DFT results

crystal & symmetry & system & theory & remark & result \\
\hline
Al1 Zn3 & P$\bar{6}$m2, No. 187 & - & DFT (LDA) & - & minimum optical phonon frequency ω$_{min}$ at the Γ point (imaginary modes negative) 40.89 cm^-1 \\
Ba1 O6 Pb1 S1 & P312, No. 149 & at the lattice parameters of RaPbSO$_6$ & hybrid DFT (HSE06) & - & minimum optical phonon frequency ω$_{min}$ at the Γ point (imaginary modes negative) 80.58 cm^-1 \\
Pt5Ag & P4/mmm & - & hybrid DFT (HSE06) & - & minimum optical phonon frequency ω$_{min}$ at the Γ point (imaginary modes negative) 39.88 cm^-1 \\
α-yttrium dicarbide & - & +1% equibiaxial strain in (001) & DFT (r2SCAN) & - & minimum optical phonon frequency ω$_{min}$ at the Γ point (imaginary modes negative) 311.2 cm^-1 \\
HfSb2 & P4/nmm & +6.75% shear strain between [110] and [001] & PET-OMAD-S (machine-learned potential) & - & minimum optical phonon frequency ω$_{min}$ at the Γ point (imaginary modes negative) 64.06 cm^-1 \\
V6WO12 & R-3 & on the lattice of In6WO12 & DFT (PBEsol) & doubtful: this method may have relaxed the cell to another structure than the given one & minimum optical phonon frequency ω$_{min}$ at the Γ point (imaginary modes negative) -102.3 cm^-1 \\
Be2SSe & P-4m2 & - & DFT (r2SCAN) & - & minimum optical phonon frequency ω$_{min}$ at the Γ point (imaginary modes negative) 192.6 cm^-1; mean phonon thermal conductivity κ$_{ph}$ at a temperature of 300 K 78.48 W/(m·K); κ$_{lat}$ ⊥ c at 300 K 86.12 W/(m·K); c-axis lattice thermal conductivity at 300 K 63.20 W/(m·K); isotropic average of the lattice thermal conductivity tensor at 300 K in the absence of isotopic disorder 100.3 W/(m·K) \\
CuAu-ordered copper gallium disulfide & P$\bar{4}$m2, No. 115 & - & DFT (LDA) & - & minimum optical phonon frequency ω$_{min}$ at the Γ point (imaginary modes negative) 88.61 cm^-1 \\
Mg5InSi & P4/mmm & - & SevenNet-0 (machine-learned potential) & - & minimum optical phonon frequency ω$_{min}$ at the Γ point (imaginary modes negative) 71.01 cm^-1 \\
Ga1 Y1 & Cmcm, No. 63 & - & hybrid DFT (HSE06) & - & minimum optical phonon frequency ω$_{min}$ at the Γ point (imaginary modes negative) 97.92 cm^-1 \\
LaCuZnGa2 & I-4m2 & - & HSEsol & - & minimum optical phonon frequency ω$_{min}$ at the Γ point (imaginary modes negative) 62.73 cm^-1 \\
Nb5Si & Cmmm & on the lattice of Nb5Ga & PET-OMAD-S (machine-learned potential) & - & minimum optical phonon frequency ω$_{min}$ at the Γ point (imaginary modes negative) 93.85 cm^-1 \\